Y$_{3}$InGa$_{3}$AlN$_{8}$ (space group Pm, monoclinic), ε_[001] = +3%, uniaxial by GGA-PBE → hole mass (harmonic mean over directions) 2.428 m_e, energy relative to the unstrained cell 5.128 meV/atom, uniaxial stress, positive in tension 4.001 GPa
PbHfO2S (space group P4/mmm), at 12 GPa by optB86b-vdW (remark: doubtful) → hole mass (harmonic mean over directions) 0.180 m_e
Al$_{2}$Te$_{3}$ (space group R3, rhombohedral) by LDA → hole mass (harmonic mean over directions) 0.424 m_e
ScNaF4 (space group R-3m), +2.4% uniaxial strain along [0001], other dimensions held by GGA-PBE (remark: doubtful) → hole mass (harmonic mean over directions) 3.008 m_e
InGa5Se4S2 (space group Cm), +3.6% biaxial strain in the (100) plane by PBE+D3(BJ) → hole mass (harmonic mean over directions) 0.213 m_e, energy relative to the unstrained cell 8.454 meV/atom, mean in-plane stress, positive in tension 1.367 GPa
alpha-FePO$_{4}$ (space group P3$_{1}$21, trigonal) by LDA (remark: not the ground state; doubtful) → hole mass (harmonic mean over directions) 3.649 m_e
BaSrHfTiO$_{6}$ (space group Pmmm, orthorhombic), ε = +1.5% along [001], all other strain components zero by GGA-PBEsol (remark: doubtful) → hole mass (harmonic mean over directions) 1.251 m_e
InAl$_{5}$P$_{2}$As$_{4}$ (space group Pmm2, orthorhombic), (010) biaxial strain, ε$_{∥}$ = +2.4%, ε$_{⊥}$ = 0 by GGA-PBEsol → hole mass (harmonic mean over directions) 0.216 m_e, energy relative to the unstrained cell 13.64 meV/atom, mean in-plane stress, positive in tension 3.851 GPa
In$_{3}$GaP$_{4}$ (space group P$\bar{4}$3m, cubic), biaxially strained by -3% in the (001) plane by GLLB-SC → hole mass (harmonic mean over directions) 0.218 m_e
CuGaSSe (space group Cc, monoclinic) by PBE+D3 → hole mass (harmonic mean over directions) 0.210 m_e
Al3N2P (space group Amm2) by PBE+D3(BJ) (remark: doubtful) → hole mass (harmonic mean over directions) 0.461 m_e
Ag$_{4}$FCl$_{3}$ (space group P4/mmm, tetragonal), biaxially strained by +0.5% in the (110) plane by GFN1-xTB (tight binding) → hole mass (harmonic mean over directions) 0.984 m_e, energy relative to the unstrained cell 0.343 meV/atom, mean in-plane stress, positive in tension 0.535 GPa